Crystal	Symmetry	Theory	Cell volume per atom [Å³ per atom]
La2NiGe3	No. 25	HSEsol	21.5
BaMgBiH	No. 129	SevenNet-l3i5 (machine-learned potential)	27.6